Relaxed structures from a DFT study of Zn on Hf's site in free-standing monolayer 1T-HfS2

They can include metastable forms and reference structures, such as a clean host or a free molecule. Learned potentials proposed many of the starting structures, and made any amorphous part.

A slab (Hf35S72Zn, charge +2), relaxed in r2SCAN+rVV10:
108
Lattice="21.7999 0 0 -10.8999 18.8793 0 0 0 19" pbc="T T F"
S 2.01 1.185 7.762
S 10.88 16.549 7.757
S -7.23 16.762 7.879
S 5.537 1.102 7.974
S 3.664 4.251 8.043
S 12.715 13.534 7.969
S -5.43 13.59 7.957
S -1.786 13.616 8.004
S 9.051 13.58 8.032
S -3.586 16.788 7.957
S 0.04 16.806 8.047
S 9.136 1.089 8.06
S 12.744 1.096 8.149
S 7.287 4.229 8.109
S -1.847 7.287 8.145
S 1.819 7.309 8.123
S -3.633 10.441 8.053
S 14.526 10.422 8.06
S 0.016 10.457 8.072
S 3.654 10.474 8.118
S 10.882 10.452 8.104
S 1.85 13.635 8.066
S 5.479 13.649 8.113
S 3.666 16.837 8.135
S 10.921 4.214 8.165
S 5.444 7.338 8.157
S 9.08 7.342 8.16
S 12.712 7.314 8.166
S 16.325 7.296 8.154
S 7.265 10.492 8.152
S 16.415 1.076 8.339
S -0.203 4.079 8.26
S 18.176 4.129 8.342
S 14.557 4.183 8.254
S 7.268 17.018 8.252
Zn -10.143 18.444 8.659
Hf 1.916 3.146 9.333
Hf 9.134 15.646 9.324
Hf -9.046 15.706 9.327
Hf -5.424 15.718 9.342
Hf -7.225 18.86 9.33
Hf -7.255 12.588 9.414
Hf -3.623 12.583 9.429
Hf -1.809 15.725 9.426
Hf -3.629 18.868 9.416
Hf 5.496 3.124 9.498
Hf 0.037 6.328 9.534
Hf -5.468 9.477 9.528
Hf -1.816 9.451 9.508
Hf 1.82 9.453 9.537
Hf -0.003 12.588 9.472
Hf 3.624 12.577 9.529
Hf 10.943 12.557 9.489
Hf 1.808 15.727 9.498
Hf 5.439 15.683 9.523
Hf -0.041 18.876 9.524
Hf 14.419 0.019 9.603
Hf 9.085 3.15 9.554
Hf 3.656 6.297 9.615
Hf 7.269 6.293 9.594
Hf 10.878 6.307 9.616
Hf 18.093 6.385 9.61
Hf 5.46 9.434 9.588
Hf 9.084 9.438 9.59
Hf 12.715 9.437 9.552
Hf 7.275 12.564 9.604
Hf 12.677 3.172 9.651
Hf 14.492 6.315 9.654
S 20.789 0.579 9.819
Hf 16.272 3.192 9.794
Hf -1.923 3.412 9.96
Hf 6.985 18.838 9.957
S -9.041 17.805 10.679
S 3.59 2.047 10.835
S -7.249 14.69 10.796
S -3.646 14.692 10.836
S 10.92 14.745 10.828
S -5.446 17.81 10.797
S 7.245 2.051 10.934
S 1.798 5.132 10.934
S -5.437 11.572 10.9
S -1.82 11.555 10.909
S 12.744 11.581 10.93
S -0.014 14.68 10.905
S 7.353 14.755 10.923
S -1.837 17.801 10.899
S -0.056 1.958 11.048
S 10.856 2.067 11.013
S 5.441 5.193 10.994
S 9.066 5.227 11.026
S -3.628 8.443 11.001
S -0.004 8.385 10.971
S 3.612 8.389 11.008
S 7.263 8.395 11.028
S 10.906 8.416 11.024
S 14.536 8.445 11.014
S 1.804 11.548 10.953
S 5.443 11.559 11.002
S 9.123 11.572 10.987
S 3.638 14.691 10.961
S 1.775 17.799 10.993
S 9.172 17.942 11.049
S 14.457 2.075 11.121
S 12.688 5.261 11.079
S 16.331 5.321 11.125
S 18.121 2.124 11.243
S -1.815 5.406 11.2
S 5.309 17.746 11.193

A slab (Hf35S72Zn, charge +2), relaxed in r2SCAN+rVV10:
108
Lattice="21.7999 0 0 -10.8999 18.8793 0 0 0 19" pbc="T T F"
S 2.402 1.964 7.672
S 5.612 1.082 7.824
S 12.709 13.529 7.849
S -7.236 16.749 7.772
S 3.504 3.738 7.888
S 3.613 10.482 7.915
S 7.296 10.492 7.912
S -5.443 13.57 7.891
S -1.807 13.617 7.911
S 1.818 13.653 7.912
S 5.475 13.689 7.922
S -3.57 16.784 7.861
S 0.032 16.803 7.93
S 9.114 1.058 7.957
S 12.743 1.076 8.02
S 7.223 4.156 7.999
S 10.909 4.196 8.017
S 5.363 7.277 7.999
S 9.071 7.314 7.986
S 12.72 7.325 8.047
S -3.636 10.445 8.007
S 14.533 10.449 7.993
S -0.039 10.464 7.963
S 10.907 10.483 7.987
S 9.126 13.748 8.013
S 3.671 16.83 7.974
S 11.068 17.004 8.045
S 16.393 1.085 8.139
S 14.561 4.198 8.106
S -1.827 7.309 8.126
S 1.794 7.282 8.084
S 16.357 7.318 8.099
S 7.362 16.853 8.093
S 18.184 4.209 8.211
S 20.047 1.097 8.337
S -0.017 4.185 8.286
Hf 3.761 0.061 9.009
Hf 12.8 15.508 9.193
Hf -5.402 15.715 9.219
Hf 5.48 9.497 9.304
Hf 3.643 12.614 9.321
Hf 7.274 12.619 9.323
Hf -1.786 15.723 9.334
Hf 9.113 3.129 9.415
Hf 7.261 6.28 9.406
Hf 9.086 9.419 9.408
Hf 1.766 9.508 9.369
Hf -7.213 12.513 9.391
Hf -3.61 12.586 9.366
Hf 0.009 12.613 9.361
Hf 10.876 12.552 9.427
Hf 1.832 15.746 9.368
Hf 5.44 15.774 9.409
Hf -3.565 18.833 9.364
Hf 0.037 18.874 9.404
Hf 14.552 0.013 9.482
Hf 5.513 3.08 9.485
Hf 12.72 3.144 9.489
Hf 10.894 6.281 9.464
Hf 14.517 6.295 9.532
Hf 12.711 9.427 9.458
Hf 16.354 9.417 9.476
Hf -1.839 9.459 9.491
S -9.668 18.091 9.513
Hf 18.183 0.025 9.618
Hf 16.33 3.157 9.608
Hf -0.061 6.338 9.609
Hf 18.144 6.303 9.614
Hf 3.596 6.503 9.59
Hf 9.047 15.763 9.606
Hf 19.934 3.178 9.709
Hf 1.708 3.186 9.836
Zn 21.184 0.373 10.3
S -5.556 17.85 10.622
S -7.241 14.742 10.722
S -3.651 14.722 10.747
S 3.636 1.843 10.817
S 5.38 5.173 10.808
S 7.227 8.397 10.803
S 5.458 11.545 10.761
S -1.805 11.6 10.84
S 1.841 11.57 10.795
S 9.062 11.552 10.817
S 12.73 11.569 10.843
S 0.011 14.686 10.796
S 3.64 14.667 10.802
S 11.044 14.734 10.798
S -1.817 17.79 10.811
S 7.276 2.019 10.853
S 10.867 2.074 10.879
S 9.034 5.229 10.862
S 12.67 5.246 10.931
S 10.865 8.402 10.876
S 14.512 8.427 10.924
S 0.029 8.489 10.93
S 3.649 8.499 10.886
S -5.439 11.589 10.854
S 7.248 14.64 10.874
S 1.794 17.799 10.856
S 5.382 17.781 10.935
S 14.48 2.08 10.966
S 1.891 5.32 11.026
S 16.304 5.276 11.02
S -3.647 8.47 10.965
S 18.106 2.106 11.099
S -1.844 5.356 11.094
S 8.889 17.698 11.196
S -0.027 2.31 11.328

A slab (Hf35S72Zn), relaxed in r2SCAN+rVV10:
108
Lattice="21.7999 0 0 -10.8999 18.8793 0 0 0 19" pbc="T T F"
S 10.952 16.585 7.669
S 2.026 1.29 7.932
S 9.065 13.59 7.893
S 12.747 13.57 7.933
S -7.211 16.814 7.92
S 5.514 1.099 8.022
S 9.103 1.074 8.042
S 14.56 10.443 8.034
S 3.623 10.462 8.049
S 7.267 10.49 8.03
S 10.908 10.471 8.01
S -5.421 13.613 7.983
S -1.81 13.619 8.021
S 1.805 13.62 8.02
S 5.432 13.615 7.99
S -3.605 16.799 7.997
S -0.007 16.796 8.026
S 3.593 16.814 8.03
S 7.159 16.875 7.975
S 12.707 1.079 8.066
S 16.321 1.108 8.111
S 7.279 4.215 8.071
S 10.919 4.204 8.084
S 1.784 7.296 8.132
S 5.453 7.346 8.079
S 9.094 7.342 8.059
S 12.74 7.326 8.079
S 16.388 7.289 8.13
S -3.614 10.446 8.065
S -0.004 10.45 8.074
S 3.605 4.211 8.159
S 14.569 4.188 8.151
S -1.797 7.275 8.165
S -0.107 4.072 8.341
S 18.3 4.079 8.336
Zn -10.258 18.561 8.691
S 20.263 0.629 8.905
Hf 9.104 15.722 9.145
Hf -9.073 15.766 9.3
Hf 3.629 0.025 9.415
Hf -7.26 12.599 9.409
Hf 7.27 12.586 9.446
Hf 10.93 12.6 9.388
Hf -5.444 15.742 9.391
Hf -1.826 15.727 9.448
Hf 1.792 15.714 9.447
Hf 5.42 15.686 9.395
Hf 7.248 0.012 9.466
Hf 10.848 0.004 9.49
Hf 14.412 0.008 9.51
Hf 5.45 3.159 9.504
Hf 9.079 3.157 9.506
Hf 3.645 6.269 9.548
Hf 7.273 6.303 9.51
Hf 10.897 6.307 9.511
Hf -5.44 9.437 9.513
Hf -1.816 9.419 9.539
Hf 1.825 9.427 9.521
Hf 5.453 9.43 9.494
Hf 12.729 9.446 9.474
Hf 9.091 9.456 9.467
Hf -3.635 12.578 9.459
Hf -0.013 12.568 9.47
Hf 3.618 12.569 9.457
Hf 12.709 3.169 9.552
Hf 0.027 6.28 9.64
Hf 14.535 6.299 9.555
Hf 18.18 6.263 9.599
Hf 6.981 18.839 9.594
Hf 1.786 3.106 9.748
Hf 16.363 3.173 9.654
Hf -1.711 3.154 10.073
S 9.226 18.122 10.529
S 10.843 14.782 10.724
S -9.121 17.825 10.689
S -7.29 14.701 10.796
S 7.351 14.77 10.767
S 7.286 2.087 10.933
S 10.883 2.086 10.948
S 9.093 5.256 10.947
S 7.287 8.421 10.928
S 10.903 8.424 10.921
S -5.457 11.557 10.897
S -1.821 11.553 10.926
S 1.82 11.552 10.919
S 5.47 11.579 10.894
S 9.107 11.589 10.862
S 12.705 11.586 10.866
S -3.651 14.689 10.869
S -0.01 14.679 10.894
S 3.631 14.677 10.876
S -5.442 17.81 10.857
S -1.82 17.813 10.908
S 1.785 17.799 10.93
S 3.721 2.027 10.98
S 14.479 2.061 10.996
S 5.489 5.25 10.968
S 12.702 5.259 10.978
S 16.327 5.268 11.049
S -3.637 8.409 10.986
S 0.013 8.42 11
S 3.66 8.431 10.955
S 14.522 8.422 10.953
S 5.356 17.73 10.985
S 18.057 2.006 11.131
S 1.88 5.31 11.055
S -1.817 5.358 11.195
S 0.142 2.276 11.331

A slab (Hf35S72Zn), relaxed in r2SCAN+rVV10:
108
Lattice="21.7999 0 0 -10.8999 18.8793 0 0 0 19" pbc="T T F"
S 12.731 13.602 7.838
S 10.808 16.668 7.752
S 2.369 1.801 7.919
S 7.25 10.451 7.898
S 10.897 10.453 7.904
S -5.437 13.636 7.94
S 5.421 13.641 7.911
S 9.045 13.589 7.857
S 7.228 16.846 7.932
S -7.212 16.898 7.888
S 5.566 1.048 8.041
S 9.103 1.044 8.005
S 12.728 1.059 7.994
S 16.39 1.077 8.044
S 3.462 3.602 7.974
S 7.215 4.159 8.04
S 10.906 4.185 7.991
S 14.57 4.195 8.043
S 9.054 7.302 7.966
S 12.728 7.318 7.987
S -3.626 10.471 8.042
S -0.046 10.465 8.032
S 3.583 10.464 7.97
S 14.551 10.476 7.968
S -1.826 13.626 7.99
S 1.783 13.635 7.961
S -3.603 16.793 7.976
S -0.002 16.787 7.978
S 3.622 16.796 7.955
S 5.327 7.265 8.058
S 16.385 7.326 8.077
S 20.145 1.06 8.228
S 18.231 4.201 8.162
S -1.797 7.318 8.162
S 1.817 7.277 8.178
S 0.063 4.201 8.335
Hf 12.611 15.833 9.126
Hf 9.126 15.768 9.246
Hf 5.489 9.502 9.343
Hf 7.277 12.63 9.334
Hf 10.894 12.612 9.283
Hf 3.694 0.013 9.446
Hf 9.124 3.135 9.424
Hf 12.741 3.141 9.44
Hf 7.26 6.281 9.426
Hf 10.901 6.297 9.416
Hf 9.088 9.444 9.363
Hf 1.751 9.508 9.447
Hf 12.712 9.458 9.374
Hf -3.659 12.597 9.439
Hf -0.017 12.623 9.435
Hf 3.632 12.608 9.361
Hf 14.494 12.639 9.369
Hf -5.482 15.724 9.355
Hf -1.817 15.734 9.419
Hf 1.833 15.746 9.399
Hf 5.469 15.742 9.379
Hf 0.037 18.87 9.428
Hf 3.676 18.875 9.416
Hf 16.369 3.128 9.518
Hf 14.532 6.296 9.469
Hf -1.858 9.456 9.547
Hf 16.32 9.459 9.465
Hf -3.582 18.842 9.462
Hf 7.348 18.855 9.481
Hf 5.525 3.051 9.57
Hf 19.992 3.11 9.644
Hf 18.151 6.29 9.595
Hf -0.056 6.318 9.674
Hf 3.611 6.527 9.724
Zn 21.43 0.117 10.028
Hf 1.739 3.177 9.981
S -9.219 17.985 10.516
S 10.93 14.715 10.689
S -7.354 14.756 10.715
S 7.257 8.412 10.811
S 10.88 8.408 10.819
S 5.449 11.536 10.788
S 9.089 11.553 10.756
S 12.678 11.571 10.778
S 7.267 14.649 10.762
S -3.671 14.715 10.837
S 3.639 14.674 10.816
S 7.341 2.052 10.932
S 10.908 2.094 10.874
S 14.513 2.074 10.899
S 5.42 5.21 10.875
S 9.07 5.246 10.858
S 12.688 5.247 10.876
S 14.487 8.418 10.875
S -5.499 11.585 10.851
S -1.834 11.595 10.903
S 1.829 11.575 10.86
S 0.01 14.692 10.858
S -5.453 17.813 10.852
S -1.771 17.801 10.885
S 1.833 17.817 10.855
S 5.426 17.792 10.855
S 18.128 2.051 10.991
S 16.302 5.243 10.962
S -3.677 8.441 10.966
S 0.004 8.488 10.994
S 3.654 8.534 10.98
S 8.921 17.624 10.974
S 3.731 2.034 11.055
S -1.859 5.29 11.084
S 1.877 5.351 11.134
S -0.052 2.162 11.248

A slab (Hf35S72Zn, net moment 2 μB), relaxed in r2SCAN+rVV10:
108
Lattice="21.7999 0 0 -10.8999 18.8793 0 0 0 19" pbc="T T F"
S 19.942 1.072 7.897
S 12.696 1.045 8.031
S 16.301 1.055 7.958
S 0.045 4.204 7.991
S 10.878 4.199 8.042
S 14.503 4.213 8.001
S 18.136 4.235 7.958
S 1.825 7.343 8.042
S -1.815 7.354 8.028
S 12.703 7.36 8.044
S 16.343 7.362 8.034
S 3.632 10.489 8.05
S 5.454 13.627 8.043
S 7.283 16.738 7.993
S 3.625 16.774 8.027
S 1.809 0.985 8.15
S 5.399 1.016 8.142
S 9.061 1.041 8.074
S 3.637 4.173 8.068
S 7.249 4.184 8.071
S 5.444 7.339 8.055
S 9.074 7.348 8.054
S -3.637 10.505 8.067
S -0.001 10.494 8.054
S 7.267 10.496 8.056
S 10.901 10.509 8.074
S 14.529 10.512 8.077
S -1.827 13.64 8.084
S 1.812 13.633 8.054
S 9.105 13.643 8.071
S -5.454 13.658 8.119
S 12.72 13.694 8.144
S -3.656 16.772 8.117
S -0.016 16.776 8.065
S 10.951 16.818 8.149
S -7.274 16.786 8.197
Hf 18.22 0.032 9.31
Hf 19.982 3.085 9.308
Hf 16.354 3.144 9.397
Hf 7.244 0.001 9.533
Hf 10.898 0.001 9.492
Hf 14.553 0 9.454
Zn 21.785 0.006 9.484
Hf 1.786 3.095 9.498
Hf 5.428 3.128 9.526
Hf 9.073 3.145 9.497
Hf 12.715 3.145 9.455
Hf -3.624 6.276 9.456
Hf -0.007 6.267 9.461
Hf 3.62 6.271 9.491
Hf 7.255 6.29 9.491
Hf 10.895 6.296 9.481
Hf 14.534 6.296 9.457
Hf -5.452 9.441 9.496
Hf -1.815 9.432 9.487
Hf 1.818 9.43 9.487
Hf 5.449 9.44 9.488
Hf 12.713 9.449 9.5
Hf 9.08 9.451 9.492
Hf -7.28 12.605 9.537
Hf -3.637 12.585 9.533
Hf 0.002 12.585 9.501
Hf 3.642 12.59 9.487
Hf 7.279 12.61 9.493
Hf 10.905 12.615 9.528
Hf -1.818 15.736 9.531
Hf 1.824 15.735 9.485
Hf 5.47 15.752 9.462
Hf 9.114 15.787 9.5
Hf -5.457 15.736 9.598
Hf -9.085 15.798 9.694
Hf -7.324 18.847 9.695
S -0.052 2.06 10.847
S 18.17 2.096 10.804
S 10.912 2.105 10.919
S 14.55 2.107 10.873
S -1.821 5.191 10.851
S 1.795 5.243 10.919
S 9.084 5.249 10.927
S 12.721 5.241 10.901
S 16.35 5.224 10.874
S 5.445 5.256 10.939
S -3.63 8.371 10.913
S -0.001 8.374 10.912
S 3.632 8.387 10.923
S 7.263 8.392 10.928
S 10.896 8.386 10.928
S 14.533 8.376 10.922
S -1.803 11.521 10.942
S 1.825 11.533 10.926
S 5.452 11.54 10.924
S 9.07 11.535 10.942
S 0.021 14.681 10.941
S 3.647 14.694 10.911
S 7.257 14.703 10.921
S 1.835 17.838 10.911
S 5.493 17.862 10.851
S 9.088 17.895 10.85
S 3.619 2.146 11.004
S 7.275 2.108 10.959
S -5.444 11.518 10.957
S 12.711 11.525 10.962
S -7.237 14.643 11.039
S -3.602 14.667 10.99
S 10.851 14.673 11.005
S -5.399 17.825 11.038
S -1.797 17.836 10.954
S -9.044 17.807 11.103

A slab (Hf35S72Zn), relaxed in r2SCAN+rVV10:
108
Lattice="21.7999 0 0 -10.8999 18.8793 0 0 0 19" pbc="T T F"
S 1.838 1.061 8.048
S 19.962 1.061 8.049
S 7.266 4.194 8.047
S 10.899 4.192 8.047
S 14.533 4.194 8.047
S 9.081 7.342 8.047
S 12.719 7.342 8.047
S 10.9 10.487 8.047
S 10.9 16.755 8.047
S 5.454 1.041 8.059
S 9.084 1.041 8.06
S 12.715 1.041 8.059
S 16.346 1.041 8.059
S 0 4.203 8.058
S 3.629 4.2 8.059
S 18.171 4.201 8.059
S -1.809 7.345 8.072
S 1.809 7.344 8.071
S 5.445 7.345 8.058
S 16.355 7.346 8.059
S -3.627 10.491 8.072
S 0 10.489 8.079
S 3.627 10.491 8.07
S 7.26 10.49 8.058
S 14.54 10.49 8.059
S -5.443 13.638 8.072
S -1.816 13.633 8.08
S 1.815 13.633 8.079
S 5.443 13.639 8.071
S 9.076 13.635 8.059
S 12.725 13.634 8.059
S -7.259 16.776 8.058
S -3.634 16.773 8.072
S -0.001 16.773 8.072
S 3.634 16.773 8.071
S 7.259 16.776 8.058
Hf 3.537 -0.001 9.501
Hf 7.232 -0.001 9.501
Hf 10.9 -0.001 9.5
Hf 14.568 -0.001 9.5
Hf 18.263 -0.001 9.501
Hf -1.768 3.062 9.502
Hf 1.767 3.062 9.503
Hf 5.421 3.13 9.475
Hf 9.074 3.139 9.484
Hf 12.725 3.139 9.483
Hf 16.378 3.129 9.475
Hf -3.616 6.262 9.5
Hf 0 6.26 9.525
Hf 3.616 6.262 9.499
Hf 7.257 6.288 9.483
Hf 10.9 6.292 9.479
Hf 14.543 6.288 9.483
Hf -5.45 9.438 9.5
Hf -1.818 9.427 9.516
Hf 1.818 9.428 9.515
Hf 5.45 9.439 9.499
Hf 9.082 9.449 9.483
Hf 12.718 9.45 9.483
Hf -7.284 12.615 9.5
Hf -3.644 12.589 9.517
Hf 0 12.585 9.519
Hf 3.643 12.59 9.515
Hf 7.284 12.615 9.499
Hf 10.899 12.618 9.475
Hf -5.478 15.748 9.525
Hf -1.825 15.739 9.517
Hf 1.826 15.739 9.516
Hf 5.478 15.748 9.525
Hf -9.131 15.815 9.501
Hf 9.131 15.816 9.502
Zn -10.895 18.874 9.479
S 3.642 2.101 10.943
S 7.266 2.105 10.929
S 10.9 2.104 10.928
S 14.533 2.105 10.928
S 18.158 2.102 10.943
S -1.825 5.244 10.942
S 1.824 5.244 10.942
S 5.457 5.239 10.928
S 9.085 5.244 10.92
S 12.715 5.244 10.919
S 16.343 5.239 10.928
S -3.64 8.388 10.94
S 3.64 8.388 10.94
S 7.272 8.386 10.927
S 10.9 8.388 10.92
S 14.527 8.386 10.928
S -5.455 11.532 10.941
S 5.455 11.532 10.939
S 9.09 11.533 10.928
S 12.709 11.532 10.928
S -7.27 14.676 10.942
S 7.27 14.676 10.941
S 10.9 14.673 10.943
S -5.446 17.836 10.942
S -1.815 17.836 10.941
S 1.815 17.836 10.941
S 5.445 17.836 10.942
S 0 2.122 10.953
S 0 8.39 10.952
S -1.819 11.535 10.952
S 1.819 11.535 10.951
S -3.633 14.683 10.953
S 0 14.685 10.952
S 3.633 14.682 10.952
S -9.062 17.817 10.951
S 9.062 17.817 10.953

A slab (Hf35S72Zn, charge +1, net moment 1 μB), relaxed in r2SCAN+rVV10:
108
Lattice="21.7999 0 0 -10.8999 18.8793 0 0 0 19" pbc="T T F"
S 2.016 1.228 7.85
S 10.912 16.545 7.754
S -7.228 16.78 7.941
S 5.521 1.092 8.012
S -5.434 13.6 8.015
S -1.807 13.616 8.041
S 9.061 13.579 8.012
S 12.729 13.551 8.004
S -3.604 16.787 8.009
S 9.115 1.077 8.067
S 12.721 1.083 8.113
S 3.639 4.241 8.108
S 7.289 4.224 8.102
S 10.92 4.211 8.14
S 1.807 7.306 8.13
S 5.455 7.347 8.136
S 9.091 7.346 8.137
S 12.727 7.325 8.15
S -3.63 10.447 8.088
S 14.542 10.438 8.091
S 0.003 10.455 8.089
S 3.642 10.467 8.103
S 7.27 10.488 8.125
S 10.898 10.464 8.101
S 1.825 13.623 8.061
S 5.46 13.624 8.075
S 0.01 16.795 8.055
S 3.628 16.815 8.089
S 7.223 16.925 8.115
S 16.366 1.091 8.211
S 14.564 4.189 8.208
S -1.828 7.286 8.159
S 16.358 7.296 8.164
S -0.17 4.08 8.274
S 18.257 4.101 8.353
Zn -10.223 18.508 8.691
Hf 9.114 15.679 9.289
Hf 3.646 0.006 9.4
S 20.461 0.548 9.402
Hf -9.069 15.741 9.361
Hf -5.441 15.731 9.409
Hf 7.257 0.001 9.463
Hf 10.855 -0.001 9.521
Hf 1.84 3.13 9.513
Hf 5.471 3.139 9.504
Hf 9.082 3.151 9.543
Hf -1.818 9.435 9.54
Hf 1.823 9.441 9.541
Hf -7.26 12.594 9.466
Hf -3.632 12.581 9.481
Hf -0.011 12.578 9.49
Hf 3.62 12.57 9.512
Hf 10.936 12.576 9.491
Hf -1.822 15.726 9.466
Hf 1.797 15.719 9.486
Hf 5.425 15.682 9.476
Hf 14.421 0.01 9.556
Hf 12.697 3.166 9.607
Hf 0.033 6.309 9.571
Hf 3.656 6.28 9.59
Hf 7.273 6.295 9.571
Hf 10.89 6.303 9.586
Hf 14.515 6.302 9.622
Hf 18.139 6.315 9.614
Hf 5.458 9.43 9.568
Hf 9.088 9.444 9.567
Hf 12.722 9.439 9.554
Hf -5.453 9.454 9.555
Hf 7.272 12.571 9.561
Hf 16.324 3.179 9.719
Hf 6.995 18.832 9.746
Hf -1.802 3.277 10.037
S -9.115 17.846 10.701
S -7.273 14.702 10.844
S 10.881 14.759 10.829
S 3.657 2.049 10.91
S 7.263 2.074 10.946
S -1.816 11.547 10.942
S -5.443 11.557 10.94
S 12.725 11.575 10.948
S -3.647 14.691 10.889
S -0.009 14.678 10.92
S 3.631 14.684 10.935
S 7.335 14.756 10.88
S -5.45 17.82 10.856
S -1.828 17.811 10.925
S 9.151 18 10.869
S 10.875 2.075 10.991
S 1.831 5.228 10.998
S 5.463 5.219 10.993
S 9.08 5.235 11.006
S 12.7 5.249 11.044
S -3.624 8.411 11.013
S 0.005 8.391 10.991
S 3.63 8.404 10.996
S 7.272 8.4 11.007
S 10.905 8.409 11.007
S 14.534 8.421 11.015
S 1.81 11.545 10.954
S 5.447 11.564 10.975
S 9.108 11.573 10.968
S 1.786 17.8 10.969
S 14.476 2.062 11.056
S 16.335 5.284 11.096
S 5.342 17.743 11.081
S 18.085 2.062 11.184
S 0.147 2.292 11.246
S -1.798 5.376 11.21

A slab (Hf35S72Zn, charge +1, net moment 1 μB), relaxed in r2SCAN+rVV10:
108
Lattice="21.7999 0 0 -10.8999 18.8793 0 0 0 19" pbc="T T F"
S 19.773 1.115 7.683
S 18.13 4.237 7.921
S 10.999 16.476 7.915
S 7.264 16.727 7.937
S 16.279 1.06 7.961
S 0.125 4.239 7.979
S 14.513 4.199 8.037
S -1.83 7.366 8.001
S 1.864 7.364 8.032
S -0.006 10.509 8.025
S 3.652 10.492 8.034
S 1.803 13.644 8.03
S 5.455 13.609 8.011
S 9.094 13.555 8.027
S 3.605 16.777 8.004
S 9.029 1.045 8.136
S 12.673 1.052 8.056
S 3.697 4.197 8.105
S 10.879 4.186 8.096
S 5.483 7.341 8.071
S 9.085 7.324 8.096
S 12.713 7.334 8.08
S 16.349 7.344 8.053
S -3.654 10.509 8.059
S 7.28 10.464 8.054
S 10.913 10.466 8.084
S 14.535 10.485 8.097
S -5.476 13.68 8.132
S -1.845 13.661 8.076
S -0.039 16.792 8.075
S 7.247 4.172 8.152
S 12.748 13.642 8.158
S -3.692 16.802 8.159
S 5.294 0.993 8.324
S -7.315 16.934 8.317
Zn 10.294 18.48 8.66
S 1.288 1.007 8.933
Hf 19.965 3.137 9.171
Hf 7.289 18.861 9.325
Hf 16.349 3.118 9.419
Hf -0.024 6.346 9.399
Hf 5.456 15.727 9.41
Hf 9.107 15.722 9.415
Hf 3.64 18.872 9.442
Hf 12.718 3.137 9.5
Hf 10.913 6.287 9.529
Hf 14.543 6.278 9.492
Hf 18.165 6.288 9.469
Hf 3.7 6.39 9.51
Hf 9.094 9.434 9.52
Hf 12.722 9.426 9.53
Hf 16.342 9.437 9.514
Hf -1.824 9.461 9.462
Hf 1.815 9.47 9.452
Hf 5.479 9.479 9.499
Hf -3.644 12.586 9.523
Hf -0.007 12.606 9.474
Hf 3.634 12.598 9.458
Hf 7.285 12.594 9.479
Hf 10.907 12.576 9.513
Hf -1.831 15.744 9.543
Hf 1.812 15.74 9.473
Hf -0.007 18.876 9.529
Hf 7.237 0.007 9.597
Hf 5.467 3.125 9.646
Hf 9.089 3.145 9.564
Hf 1.92 3.414 9.584
Hf 7.289 6.288 9.557
Hf 14.51 12.58 9.566
Hf -5.468 15.716 9.624
Hf -9.1 15.763 9.712
Hf -7.307 18.785 10.048
S 0.179 1.839 10.559
S 9.123 17.87 10.686
S 18.278 2.1 10.751
S -1.778 5.136 10.785
S 5.484 17.842 10.822
S 14.577 2.086 10.895
S 12.74 5.229 10.946
S 16.383 5.204 10.89
S -3.602 8.361 10.911
S -0.002 8.396 10.882
S 3.621 8.431 10.936
S -1.804 11.529 10.924
S 1.818 11.548 10.902
S 5.437 11.55 10.921
S 9.066 11.528 10.946
S 0.014 14.678 10.933
S 3.649 14.695 10.885
S 7.255 14.689 10.869
S 1.835 17.825 10.918
S 7.292 2.105 11.049
S 10.926 2.092 10.97
S 9.098 5.25 10.99
S 5.443 5.306 10.996
S 1.78 5.37 10.983
S 7.262 8.41 10.959
S 10.902 8.379 10.966
S 14.549 8.363 10.951
S -5.425 11.504 10.969
S 12.701 11.506 10.982
S 10.805 14.647 10.975
S -3.616 14.661 10.998
S -1.804 17.822 10.993
S 3.607 2.231 11.113
S -7.239 14.611 11.05
S -5.358 17.77 11.185
S -8.983 17.601 11.317
